Computed values

Q: What does r2SCAN+rVV10 give for the etch step (*NH)2(*O)SiF + H(g) → (*NH)(*O)SiHF + *NH• (H• breaking the Si-N back bond, from the Si side; NH in place of two of the site's O neighbours) on hydroxylated low-cristobalite SiO₂(101) with 4.9 non-geminal silanols per nm² (simulation cell with a 1.63 nm² cross-section parallel to the surface) (remark: this method missed its lab check on barriers; semilocal DFT tends to lower or remove radicals' barriers)?
A: The activation barrier relative to the adsorbed state is 1.21 eV, the transition state energy with respect to the separated reactants is 1.12 eV and the highest overall barrier between any state and a later state on the energy profile is 1.21 eV.

Task: estimate the r2SCAN+rVV10 result for the etch step (*Si)3SiH + HF(g) + HF(g) → (*Si)3SiF + HF(g) + H2(g) (HF replacing H, with a second HF as the proton's relay) on Si(111), with one H on each top Si atom (1.15 nm² cell) (remark: this method missed its lab check on barriers).
Answer: activation barrier relative to the adsorbed state 1.25 eV, transition state energy with respect to the separated reactants 0.74 eV and Ea,rev (from the adsorbed products) 2.09 eV

Task: estimate the HSE06-D3(BJ)//r2SCAN+rVV10 result for the reaction SnCl4(g) + H* → SnCl3* + HCl(g) (exchange with a surface group; the two bonds swap partners) at a surface Ge atom next to Si on H-terminated Si(001)-(2×1) (cell cross-section 2.36 nm² parallel to the surface) (remark: not checked against measurements; a lower path may exist).
Answer: activation barrier relative to the adsorbed state 1.28 eV, ETS relative to separated reactants 0.72 eV, activation energy of the reverse reaction starting from the adsorbed products 1.80 eV and Ea,overall incl. desorption (largest energy increase from any state to a later one) 1.28 eV